{"formula": "InGa₆Sb₇", "sg": "#160", "xc": "PBEsol", "elastic stiffness coefficient c44 [GPa]": 25.43, "VRH Poisson's ratio": 0.263, "calculated Vickers hardness (empirical relation) [GPa]": 4.220, "longitudinal sound speed in the polycrystalline material [km s⁻¹]": 3.943, "aggregate shear-wave velocity V_S [km s⁻¹]": 2.236, "θ_D^el [K]": 239.8}